First-principles data

BaAu2ZnAl (I-4m2) by r2SCAN -> density of states at the Fermi energy 0.47 per eV per atom
HfRuC (P-62m) by r2SCAN -> density of states at the Fermi energy 0.43 per eV per atom
MgCoP (Pnma) by r2SCAN -> density of states at the Fermi energy 0.42 per eV per atom
LaAg6Zn2 (P4/mmm) by r2SCAN -> density of states at the Fermi energy 0.43 per eV per atom
Hf2Rh3Ga (P-3m1) by r2SCAN -> density of states at the Fermi energy 0.81 per eV per atom
GdNpRu2 (P4/mmm) by r2SCAN -> density of states at the Fermi energy 0.85 per eV per atom
MnFe4IrSi2 (P-4m2) by r2SCAN -> density of states at the Fermi energy 0.46 per eV per atom
VSe2 (P2_1/m) by r2SCAN+rVV10 -> density of states at the Fermi energy 0.28 per eV per atom